Computed values

We ran DFT-HSE06 on La<sub>3</sub>Mn<sub>2</sub>S<sub>6</sub>Br (P2<sub>1</sub>, no. 4) and found that its calculated minimum direct band gap is 2.91 eV. We ran DFT-r2SCAN on Y2MnIr3 (P63/mmc) and found that its bulk modulus is 168 GPa. We ran DFT-HSE06 on nickel chromate (P2/c, no. 13) and found that its calculated minimum direct band gap is 1.77 eV, its density is 5.05 g cm⁻³ and its decomposition energy (negative if stable) is 243 meV/atom. When MnIr5 (C2/m) is calculated with DFT-r2SCAN, the bulk modulus is 315 GPa. We ran DFT-r2SCAN on a Fe<sub>3</sub>Co<sub>4</sub>Al(112) slab (P4/mmm, no. 123) and found that its surface energy per unit area is 2.66 J/m². When La<sub>3</sub>Mn<sub>2</sub>S<sub>6</sub>Cl (P2<sub>1</sub>, no. 4) is calculated with DFT-HSE06, the calculated minimum direct band gap is 2.89 eV. When Na<sub>2</sub>OsO<sub>4</sub> (P-62m, no. 189) is calculated with DD-RSH-CAM with spin-orbit coupling, the calculated band gap is 2.93 eV. When MgMo<sub>3</sub>S<sub>4</sub> (P-1, no. 2) is calculated with DFT-r2SCAN, the density is 5.15 g cm⁻³, the decomposition energy (negative if stable) is -16 meV/atom and the atomisation energy per atom is 4.79 eV atom⁻¹.